Computed values

1. O-site N dopant in a-InGaZnO4 (270 K/ps quench), O site, original bond lengths Ga–O 1.87 Å, Zn–O 2.03 and 2.05 Å, In–O 2.26 Å: HISS (remark: a learned potential made the glass; not checked against measurements, and a related check on crystals missed; one site in one model) ΔE_rxn of O vacancy filling (½N2 reference, charge 0 → -1, EF = EC, negative when favored) -0.93 eV, ΔE_rxn of O vacancy filling (½N2 reference, charge +2 → -1, EF = EC, negative when favored) -1.19 eV